In3AlAs4 in P-43m, K on Al's site, an ordered alloy by HSE (remark: a charge may not be stable) → zero-phonon energy for hole capture at a centre of charge -1 0.52 eV, Franck-Condon shift dFC for capture of a hole by a center of charge -1 0.50 eV, classical barrier ΔEb for non-radiative hole capture in the -1 charge state 0.00 eV
ordered In₀.₂₅Al₀.₇₅P in P4̄3m, Ar interstitial defect, ordered phase of the alloy by r2SCAN with HSE06 band edges (remark: the carriers may be the host's own; a lower state may be missing) → E_ZPL (electron capture, initial charge +2) 1.41 eV, lattice reorganization energy λ (e⁻ capture, initial q = +2) 0.91 eV, average vibrational quantum for electron capture by a centre of charge +2 21 meV, Huang–Rhys factor S (lower bound, electron capture, q = +2) 42.7, classical ΔEb for nonradiative electron capture at charge +2 0.07 eV
magnesium aluminate spinel in Fd3̄m, Pd-on-Mg substitution by DD-RSH-CAM → zero-phonon energy for hole capture at a centre of charge -1 5.58 eV, Franck-Condon shift dFC for capture of a hole by a center of charge -1 1.13 eV, mean phonon energy Eph for capture of a hole by the -1 charge state 85 meV, lower bound on the Huang–Rhys factor S for hole capture in charge state -1 13.3, classical barrier ΔEb for non-radiative hole capture in the -1 charge state 4.37 eV, vertical emission energy for radiative hole capture by the -1 state 4.45 eV
Al₇BN₈ in Cm, Li-on-B substitution, ordered phase of the alloy by HSE → E_ZPL (electron capture, initial charge -1) 3.69 eV, lattice reorganization energy λ (e⁻ capture, initial q = -1) 0.83 eV, average vibrational quantum for electron capture by a centre of charge -1 79 meV, Huang–Rhys factor S (lower bound, electron capture, q = -1) 10.5, classical ΔEb for nonradiative electron capture at charge -1 2.45 eV, peak emission energy Eem for electron capture at charge -1 (if radiative) 2.86 eV
ordered Ga₀.₂₅Al₀.₇₅P in P4̄3m, Hf-on-Ga substitution, ordered phase of the alloy by DD-RSH-CAM (remark: this method missed its lab check on levels) → zero-phonon energy for hole capture at a centre of charge 0 2.05 eV, Franck-Condon shift dFC for capture of a hole by a center of charge 0 0.12 eV, vertical emission energy for radiative hole capture by the 0 state 1.94 eV, emission linewidth at 300 K for hole capture by the 0 charge state 0.18 eV
ferroelectric lithium niobate, vanadium-on-Li substitution by r2SCAN with HSE06 band edges (remark: this method missed its lab check on levels) → E_ZPL (electron capture, initial charge +4) 2.56 eV, lattice reorganization energy λ (e⁻ capture, initial q = +4) 0.91 eV, average vibrational quantum for electron capture by a centre of charge +4 70 meV, Huang–Rhys factor S (lower bound, electron capture, q = +4) 13.0, classical ΔEb for nonradiative electron capture at charge +4 0.75 eV, emission linewidth at 300 K for electron capture by the +4 charge state 0.64 eV
MgZn7Se8 in F-43m, P on Mg's site, an ordered alloy by DD-RSH-CAM → zero-phonon energy for hole capture at a centre of charge 0 2.02 eV, Franck-Condon shift dFC for capture of a hole by a center of charge 0 0.91 eV, mean phonon energy Eph for capture of a hole by the 0 charge state 11 meV, lower bound on the Huang–Rhys factor S for hole capture in charge state 0 79.6, classical barrier ΔEb for non-radiative hole capture in the 0 charge state 0.34 eV, vertical emission energy for radiative hole capture by the 0 state 1.11 eV
Mg3CdTe4 in P-43m, Bi on Mg's site, an ordered alloy by HSE → zero-phonon energy for hole capture at a centre of charge 0 1.88 eV, Franck-Condon shift dFC for capture of a hole by a center of charge 0 0.81 eV, mean phonon energy Eph for capture of a hole by the 0 charge state 12 meV, lower bound on the Huang–Rhys factor S for hole capture in charge state 0 67.4, classical barrier ΔEb for non-radiative hole capture in the 0 charge state 0.36 eV, vertical emission energy for radiative hole capture by the 0 state 1.07 eV